PET-OMat-S (machine-learned potential) run on CoB (space group Pnma) finished: bulk modulus K = 294 GPa
r²SCAN run on AgCu2SbTe4 (space group I-42m) finished: bulk modulus K = 50 GPa
rev-vdW-DF2 run on CS2 (space group Pa-3) finished: bulk modulus K = 7 GPa
SevenNet-0 (machine-learned potential) run on HHgOF (space group Pmn21) finished: bulk modulus K = 58 GPa
MACE-MPA-0 (machine-learned potential) run on WGaP (space group C2) finished: bulk modulus K = 168 GPa
PET-OMAD-S (machine-learned potential) run on Sn4Cu2Pd (space group C2/m) finished: bulk modulus K = 85 GPa
PBEsol run on YNa2AsO4 (space group P2/m) finished: bulk modulus K = 94 GPa
MACE-MPA-0 (machine-learned potential) run on Bi2Cu4CoNi5 (space group Cm) finished: bulk modulus K = 103 GPa
PET-OMat-S (machine-learned potential) run on GaZnCo4N2 (space group P-6m2) finished: bulk modulus K = 186 GPa
PET-OMat-S (machine-learned potential) run on HfB12 (space group Fm-3m) finished: bulk modulus K = 241 GPa
EAM (force field) run on Pd12Pt3Fe (space group P4/mmm) finished: bulk modulus K = 220 GPa
SevenNet-l3i5 (machine-learned potential) run on Cu6Ir (space group R-3m) finished: bulk modulus K = 170 GPa